DFT results

With LDA+U, we obtain for a 2D sheet of ULi2Br6 [P-31c, #163] (1 layer) (remark: not the ground state) an electron affinity of 4.98 eV.